First-principles data

Calculations on Sc2TeSe (P-6m2) with r²SCAN yield a computed bandgap energy of 0.00 eV.